Simulation summary

## Ruddlesden-Popper barium orthostannate in No. 139, Va_O, atomic position 4e: 0, 0, 0.16
r2SCAN with HSE06 band edges results
remark: further charges may be stable
ZPL energy for hole capture by the +1 charge state: 2.57 eV
d_FC (hole capture, initial charge state +1): 0.93 eV
mean phonon energy ħω for hole capture at q = +1: 46 meV
lower-bound Huang-Rhys factor for capture of a hole by the defect with charge +1: 20.1
classical nonradiative hole-trapping barrier (defect charge +1 before capture): 0.72 eV
E_em (radiative h⁺ capture, initial charge +1): 1.64 eV

## MnNi2Al3(100) surface in No. 123, MnNi2-terminated, with 3 Al beneath
r2SCAN meta-GGA results
work function: 4.35 eV